Relaxed structures from a DFT study of these cases:
- dicarbonyl(cyclopentadienyl)cobalt adsorbed on a full inhibitor layer of (dimethylamino)trimethylsilane (bound by SiMe3(NMe2) → SiC5H14N* + ½ H2; 2.0 per nm²) on bare Co(0001)
- the reaction CoCp(CO)2 → Co(C5H5)(CO)* + CO* (CoCp(CO)2 = dicarbonyl(cyclopentadienyl)cobalt) at a full inhibitor layer of (dimethylamino)trimethylsilane (bound by SiMe3(NMe2) → SiC5H14N* + ½ H2; 2.0 per nm²) on bare Co(0001)
- the reaction [C5H14NSi]* + CoCp(CO)2 → C5H5* + [C5H14NSi]Co(CO)2* (CoCp(CO)2 = dicarbonyl(cyclopentadienyl)cobalt) at a full inhibitor layer of (dimethylamino)trimethylsilane (bound by SiMe3(NMe2) → SiC5H14N* + ½ H2; 2.0 per nm²) on bare Co(0001)
- the reaction CoCp(CO)2 → Co(CO)2* + C5H5* (CoCp(CO)2 = dicarbonyl(cyclopentadienyl)cobalt) at a full inhibitor layer of (dimethylamino)trimethylsilane (bound by SiMe3(NMe2) → SiC5H14N* + ½ H2; 2.0 per nm²) on bare Co(0001)
- dicarbonyl(cyclopentadienyl)cobalt adsorbed on a full inhibitor layer of (dimethylamino)trimethylsilane (bound by SiMe3(NMe2) → SiC5H14N* + ½ H2; 2.0 per nm²), less one molecule per cell, on bare Co(0001)
- the reaction CoCp(CO)2 → Co(C5H5)(CO)* + CO* (CoCp(CO)2 = dicarbonyl(cyclopentadienyl)cobalt) at a full inhibitor layer of (dimethylamino)trimethylsilane (bound by SiMe3(NMe2) → SiC5H14N* + ½ H2; 2.0 per nm²), less one molecule per cell, on bare Co(0001)
- the reaction CoCp(CO)2 → Co(CO)2* + C5H5* (CoCp(CO)2 = dicarbonyl(cyclopentadienyl)cobalt) at a full inhibitor layer of (dimethylamino)trimethylsilane (bound by SiMe3(NMe2) → SiC5H14N* + ½ H2; 2.0 per nm²), less one molecule per cell, on bare Co(0001)
- the reaction [C5H14NSi]* + CoCp(CO)2 → C5H5* + [C5H14NSi]Co(CO)2* (CoCp(CO)2 = dicarbonyl(cyclopentadienyl)cobalt) at a full inhibitor layer of (dimethylamino)trimethylsilane (bound by SiMe3(NMe2) → SiC5H14N* + ½ H2; 2.0 per nm²), less one molecule per cell, on bare Co(0001)

They can include metastable forms and reference structures, such as a clean host or a free molecule. Learned potentials proposed many of the starting structures, and made any amorphous part.

A slab (C17Co113H33N2O2Si2, net moment 200.9 μB), relaxed in r2SCAN+rVV10 with the first 56 atoms held:
169
Lattice="13.0347 0 0 -6.5174 11.2884 0 0 0 25" pbc="T T F"
Co 3.724 0.537 6
Co 10.242 0.537 6
Co -0.466 1.344 6
Co 6.052 1.344 6
Co 1.862 2.15 6
Co 8.38 2.15 6
Co 4.19 2.957 6
Co 10.707 2.957 6
Co 0 3.763 6
Co 6.517 3.763 6
Co 2.328 4.569 6
Co 8.845 4.569 6
Co -1.862 5.375 6
Co 4.655 5.375 6
Co 0.465 6.182 6
Co 6.983 6.182 6
Co -3.724 6.988 6
Co 2.793 6.988 6
Co -1.397 7.794 6
Co 5.121 7.794 6
Co 0.931 8.601 6
Co 7.448 8.601 6
Co -3.259 9.407 6
Co 3.259 9.407 6
Co -0.931 10.213 6
Co 5.586 10.213 6
Co -5.121 11.02 6
Co 1.397 11.02 6
Co 5.121 0.269 8.001
Co 11.638 0.269 8.001
Co 0.931 1.075 8.001
Co 7.448 1.075 8.001
Co 3.259 1.881 8.001
Co 9.776 1.881 8.001
Co -0.931 2.688 8.001
Co 5.586 2.688 8.001
Co 1.397 3.494 8.001
Co 7.914 3.494 8.001
Co 3.724 4.3 8.001
Co 10.242 4.3 8.001
Co -0.465 5.107 8.001
Co 6.052 5.107 8.001
Co 1.862 5.913 8.001
Co 8.38 5.913 8.001
Co -2.328 6.719 8.001
Co 4.19 6.719 8.001
Co 0 7.526 8.001
Co 6.517 7.526 8.001
Co -4.19 8.332 8.001
Co 2.328 8.332 8.001
Co -1.862 9.138 8.001
Co 4.655 9.138 8.001
Co 0.466 9.945 8.001
Co 6.983 9.945 8.001
Co -3.724 10.751 8.001
Co 2.793 10.751 8.001
Co 10.244 0.574 10.048
Co -0.458 1.349 10.023
Co 0.011 3.773 10.047
Co 6.537 3.752 10.049
Co 6.992 6.175 10.041
Co -3.715 6.985 10.043
Co 2.81 7.014 10.024
Co -1.379 7.803 10.024
Co 7.46 8.592 10.042
Co -3.252 9.429 10.047
Co -5.109 11.01 10.037
Co 1.411 11.028 10.021
Co 3.753 0.553 10.14
Co 6.038 1.327 10.075
Co 1.901 2.121 10.055
Co 8.392 2.167 10.087
Co 4.165 2.963 10.1
Co 10.694 2.971 10.101
Co 2.334 4.571 10.053
Co 8.857 4.552 10.094
Co -1.853 5.36 10.064
Co 4.644 5.379 10.059
Co 0.443 6.197 10.055
Co 5.133 7.812 10.096
Co 0.95 8.603 10.051
Co 3.298 9.417 10.086
Co -0.93 10.242 10.08
Co 5.575 10.191 10.074
Co 11.641 0.257 11.931
Co 0.89 1.043 11.934
Co 5.565 2.699 11.94
Co 6.003 5.107 11.937
Co 1.894 5.986 11.897
Co -2.298 6.739 11.926
Co -4.17 8.347 11.94
Co -1.843 9.123 11.934
Co 0.485 9.936 11.946
Co 6.991 9.926 11.95
Co 2.787 10.79 11.925
Co 7.451 1.07 11.958
Co -0.923 2.678 11.963
Co 1.365 3.426 11.96
Co 8.405 5.925 11.987
Co 4.204 6.745 12.016
Co 6.571 7.502 11.958
Co 2.353 8.366 12.002
Co -3.737 10.764 12.027
Co 9.788 1.888 12.086
Co 7.877 3.51 12.086
Co 3.674 4.307 12.123
Co 10.299 4.353 12.098
Co -0.404 5.108 12.112
Co 0.014 7.563 12.062
Co 5.154 0.253 12.223
Co 3.212 1.876 12.252
Co 4.693 9.149 12.271
C 2.733 3.262 13.494
C 0.275 6.385 13.477
Co 1.486 4.799 13.803
C 3.628 8.071 13.771
C 3.374 0.459 13.863
H -3.639 10.739 13.894
C 8.99 4.62 14.025
C 8.773 2.303 14.061
C 10.184 2.623 14.087
C 8.025 3.545 14.102
C 10.317 4.07 14.122
H 3.965 7.074 14.111
H 2.568 8.171 14.079
H 2.861 10.534 14.109
H 5.209 2.348 14.23
H 7.164 7.256 14.22
H -2.028 8.19 14.192
N 4.763 0.285 14.345
H 8.756 5.65 14.284
N 4.442 9.147 14.346
H 8.364 1.354 14.388
H 10.952 1.964 14.47
H 7.042 3.657 14.539
H -1.871 4.591 14.549
H 2.785 1.06 14.563
O 2.61 3.405 14.733
O 0.416 6.272 14.712
H 0.682 9.615 14.66
H -5.792 10.414 14.666
C 3.63 10.264 14.848
C 5.252 1.533 14.96
H 5.928 6.289 15.046
H -3.501 8.779 14.982
H 4.264 11.135 15.014
C 6.582 7.158 15.147
C -2.421 8.665 15.1
H 6.285 1.408 15.285
Si -1.523 10.234 15.534
Si 5.687 8.727 15.57
C 0.3 9.897 15.648
C 6.864 10.165 15.664
H 4.63 1.832 15.811
H 3.111 9.997 15.774
H -2.239 7.964 15.923
H 7.293 6.953 15.955
H 0.866 10.759 16.008
H 6.407 11.065 16.081
H 0.492 9.058 16.324
H -5.315 9.908 16.295
H 3.957 7.764 17.069
H -3.204 11.253 17.064
C 4.794 8.458 17.194
C -2.203 10.827 17.178
H 4.407 9.381 17.629
H 4.944 0.293 17.651
H 5.479 8.014 17.921
H -2.281 9.982 17.867

A slab (C17Co113H33N2O2Si2, net moment 200.6 μB), relaxed in r2SCAN+rVV10 with the first 56 atoms held:
169
Lattice="13.0347 0 0 -6.5174 11.2884 0 0 0 25" pbc="T T F"
Co 3.724 0.537 6
Co 10.242 0.537 6
Co -0.466 1.344 6
Co 6.052 1.344 6
Co 1.862 2.15 6
Co 8.38 2.15 6
Co 4.19 2.957 6
Co 10.707 2.957 6
Co 0 3.763 6
Co 6.517 3.763 6
Co 2.328 4.569 6
Co 8.845 4.569 6
Co -1.862 5.375 6
Co 4.655 5.375 6
Co 0.465 6.182 6
Co 6.983 6.182 6
Co -3.724 6.988 6
Co 2.793 6.988 6
Co -1.397 7.794 6
Co 5.121 7.794 6
Co 0.931 8.601 6
Co 7.448 8.601 6
Co -3.259 9.407 6
Co 3.259 9.407 6
Co -0.931 10.213 6
Co 5.586 10.213 6
Co -5.121 11.02 6
Co 1.397 11.02 6
Co 5.121 0.269 8.001
Co 11.638 0.269 8.001
Co 0.931 1.075 8.001
Co 7.448 1.075 8.001
Co 3.259 1.881 8.001
Co 9.776 1.881 8.001
Co -0.931 2.688 8.001
Co 5.586 2.688 8.001
Co 1.397 3.494 8.001
Co 7.914 3.494 8.001
Co 3.724 4.3 8.001
Co 10.242 4.3 8.001
Co -0.465 5.107 8.001
Co 6.052 5.107 8.001
Co 1.862 5.913 8.001
Co 8.38 5.913 8.001
Co -2.328 6.719 8.001
Co 4.19 6.719 8.001
Co 0 7.526 8.001
Co 6.517 7.526 8.001
Co -4.19 8.332 8.001
Co 2.328 8.332 8.001
Co -1.862 9.138 8.001
Co 4.655 9.138 8.001
Co 0.466 9.945 8.001
Co 6.983 9.945 8.001
Co -3.724 10.751 8.001
Co 2.793 10.751 8.001
Co 10.234 0.545 10.04
Co 4.188 2.969 10.044
Co 6.518 3.77 10.029
Co 2.321 4.566 10.049
Co 8.855 4.573 10.032
Co 0.466 6.191 10.03
Co 6.994 6.19 10.04
Co 7.46 8.605 10.041
Co -5.112 11.032 10.042
Co 1.4 11.014 10.031
Co 3.746 0.546 10.1
Co 6.029 1.331 10.086
Co -0.469 1.373 10.077
Co 1.872 2.155 10.069
Co 8.395 2.151 10.055
Co 10.73 2.943 10.088
Co -0.006 3.757 10.091
Co -1.854 5.379 10.059
Co 4.654 5.401 10.053
Co -3.704 6.994 10.068
Co 2.799 6.993 10.073
Co -1.394 7.798 10.053
Co 5.126 7.811 10.104
Co 0.95 8.607 10.059
Co -3.257 9.43 10.061
Co 3.287 9.395 10.102
Co -0.939 10.243 10.089
Co 5.572 10.196 10.071
Co 11.65 0.272 11.929
Co 7.436 1.067 11.935
Co 5.599 2.736 11.944
Co 7.896 3.507 11.938
Co 1.853 5.889 11.944
Co 7.011 9.968 11.946
Co 2.772 10.768 11.93
Co 0.898 1.099 12.015
Co 3.272 1.912 12.001
Co 9.762 1.859 12.041
Co 1.42 3.505 12.039
Co 3.73 4.331 11.953
Co 10.2 4.293 11.981
Co -0.421 5.139 11.997
Co 6.052 5.136 11.951
Co 8.387 5.914 11.961
Co -2.328 6.693 12.046
Co 4.195 6.74 12.039
Co 0.013 7.538 11.956
Co 6.578 7.529 11.959
Co 2.331 8.314 12.039
Co -4.163 8.356 11.961
Co -1.848 9.114 11.965
Co 0.456 9.941 11.968
Co -3.733 10.783 12.033
Co 4.69 9.146 12.228
Co 5.129 0.268 12.271
Co -0.9 2.745 12.328
C 0.473 2.244 13.503
C 10.671 3.02 13.577
C 3.589 0.793 13.762
C 3.631 8.067 13.76
H 5.38 2.68 14.018
Co -1.644 4.658 13.965
H 2.891 0.021 14.124
H 3.146 1.762 14.066
H 3.985 7.087 14.133
H 2.57 8.165 14.081
H 2.783 10.481 14.05
O 9.977 2.183 14.167
N 4.929 0.623 14.338
H 7.372 7.498 14.269
N 4.44 9.174 14.286
H -2.551 8.793 14.437
O 0.807 2.207 14.648
H -0.654 7.292 14.643
H 0.557 9.6 14.7
C 3.627 10.316 14.739
C 5.522 1.897 14.781
H -5.845 10.604 14.844
H 4.221 11.227 14.763
H 6.594 1.778 14.944
H 6.132 6.416 14.919
C -1.016 6.365 15.062
C 6.709 7.321 15.127
H -3.237 6.673 15.172
H 0.855 5.159 15.284
C -0.212 5.247 15.423
C -2.38 6.048 15.356
C -2.659 9.308 15.398
H -3.693 9.646 15.474
Si 5.663 8.794 15.554
Si -1.444 10.682 15.642
H 5.038 2.27 15.691
C 0.308 10.075 15.656
H 3.188 10.126 15.725
C 6.689 10.327 15.778
H 1.011 10.895 15.815
C -2.405 4.741 15.905
C -1.07 4.247 15.951
H 7.35 7.111 15.992
H 6.104 11.19 16.098
H 9.745 4.187 16.179
H -2.487 8.578 16.192
H -0.765 3.263 16.269
H 0.457 9.34 16.453
H -5.58 10.153 16.54
H 3.951 7.619 16.924
C 4.716 8.378 17.115
H 3.697 0.745 17.211
C 4.652 0.216 17.271
H 5.412 0.922 17.611
H 4.228 9.243 17.567
H 5.403 7.965 17.858
H -1.967 10.735 18.041

A slab (C17Co113H33N2O2Si2, net moment 199.6 μB), relaxed in r2SCAN+rVV10 with the first 56 atoms held:
169
Lattice="13.0347 0 0 -6.5174 11.2884 0 0 0 25" pbc="T T F"
Co 3.724 0.537 6
Co 10.242 0.537 6
Co -0.466 1.344 6
Co 6.052 1.344 6
Co 1.862 2.15 6
Co 8.38 2.15 6
Co 4.19 2.957 6
Co 10.707 2.957 6
Co 0 3.763 6
Co 6.517 3.763 6
Co 2.328 4.569 6
Co 8.845 4.569 6
Co -1.862 5.375 6
Co 4.655 5.375 6
Co 0.465 6.182 6
Co 6.983 6.182 6
Co -3.724 6.988 6
Co 2.793 6.988 6
Co -1.397 7.794 6
Co 5.121 7.794 6
Co 0.931 8.601 6
Co 7.448 8.601 6
Co -3.259 9.407 6
Co 3.259 9.407 6
Co -0.931 10.213 6
Co 5.586 10.213 6
Co -5.121 11.02 6
Co 1.397 11.02 6
Co 5.121 0.269 8.001
Co 11.638 0.269 8.001
Co 0.931 1.075 8.001
Co 7.448 1.075 8.001
Co 3.259 1.881 8.001
Co 9.776 1.881 8.001
Co -0.931 2.688 8.001
Co 5.586 2.688 8.001
Co 1.397 3.494 8.001
Co 7.914 3.494 8.001
Co 3.724 4.3 8.001
Co 10.242 4.3 8.001
Co -0.465 5.107 8.001
Co 6.052 5.107 8.001
Co 1.862 5.913 8.001
Co 8.38 5.913 8.001
Co -2.328 6.719 8.001
Co 4.19 6.719 8.001
Co 0 7.526 8.001
Co 6.517 7.526 8.001
Co -4.19 8.332 8.001
Co 2.328 8.332 8.001
Co -1.862 9.138 8.001
Co 4.655 9.138 8.001
Co 0.466 9.945 8.001
Co 6.983 9.945 8.001
Co -3.724 10.751 8.001
Co 2.793 10.751 8.001
Co 1.882 2.146 10.044
Co 6.534 3.768 10.041
Co 2.334 4.573 10.034
Co 8.856 4.578 10.041
Co 4.656 5.392 10.043
Co -3.718 7.011 10.042
Co -1.386 7.804 10.027
Co -5.101 11.017 10.023
Co 1.41 11.026 10.033
Co 3.753 0.547 10.096
Co 10.252 0.561 10.075
Co 6.042 1.338 10.092
Co -0.47 1.354 10.066
Co 8.4 2.157 10.07
Co 4.193 2.96 10.06
Co 10.721 2.953 10.14
Co 0.002 3.749 10.079
Co -1.855 5.362 10.052
Co 0.455 6.172 10.05
Co 6.972 6.202 10.052
Co 2.791 7.001 10.072
Co 5.138 7.804 10.084
Co 0.939 8.609 10.051
Co 7.454 8.59 10.088
Co -3.262 9.412 10.076
Co 3.258 9.407 10.062
Co 5.58 10.207 10.085
Co -0.935 10.254 10.079
Co 0.926 1.068 11.929
Co 7.462 1.072 11.949
Co 1.442 3.488 11.947
Co 1.829 5.875 11.945
Co 8.349 5.938 11.913
Co -2.313 6.712 11.925
Co 0.012 7.509 11.949
Co -1.809 9.122 11.945
Co 2.798 10.777 11.949
Co 11.648 0.216 12.022
Co 3.255 1.9 12.027
Co 5.614 2.736 11.956
Co 7.928 3.506 11.987
Co 3.734 4.312 11.954
Co 10.194 4.355 12.025
Co -0.473 5.065 12.022
Co 6.055 5.139 11.955
Co 4.192 6.703 11.993
Co -4.127 8.338 12.041
Co 2.292 8.323 12.04
Co 0.483 9.96 11.952
Co 7.022 9.989 11.976
Co -3.678 10.78 11.999
Co 9.785 1.876 12.133
Co -0.868 2.67 12.121
Co 6.547 7.565 12.116
Co 4.547 9.07 12.066
Co 5.165 0.291 12.264
C 3.678 8.003 13.702
C 7.457 8.43 13.66
C 3.582 0.608 13.755
H 3.928 6.909 13.823
H 2.567 8.022 13.915
C 9.633 3.494 14.008
C -2.395 4.535 14.022
Co 6 9.422 13.961
H 3.046 1.52 14.089
C 10.295 2.209 14.139
H 5.024 2.677 14.098
C -1.098 3.873 14.07
H -3.552 11.046 14.104
C -1.31 2.461 14.178
O -4.482 8.205 14.175
N 4.937 0.573 14.337
H 8.603 3.666 14.311
H -0.189 4.369 14.395
H -2.572 5.536 14.399
H -2.154 8.658 14.428
H -0.376 8.673 14.456
H 3.23 10.43 14.468
H 9.834 1.363 14.633
H -0.586 1.775 14.591
H 5.795 5.825 14.733
C 5.352 1.907 14.813
N 4.347 8.69 14.844
H 6.436 1.958 14.898
C -1.275 8.901 15.037
C 6.65 10.577 15.036
C 3.489 9.791 15.321
Si -1.288 10.652 15.642
H 1.111 11.236 15.569
O 0.642 0.075 15.727
C 6.001 6.278 15.709
H 7.007 6.696 15.672
H 4.89 2.153 15.78
H 2.845 5.954 15.792
H 2.56 9.402 15.75
H -1.301 8.233 15.905
H 4.019 10.388 16.062
Si 4.726 7.538 16.197
C 0.376 11.09 16.365
H 5.984 5.479 16.458
H -3.591 10.446 16.54
C 3.127 6.645 16.592
H 2.286 7.322 16.759
C -2.645 10.847 16.908
H 6.864 0.705 16.976
H 0.725 10.271 17
H 3.701 0.597 17.198
H 6.117 9.211 17.393
H 3.254 6.054 17.503
C 5.3 8.538 17.659
H -2.381 10.291 17.812
H 4.498 9.129 18.105
H 5.671 7.856 18.429
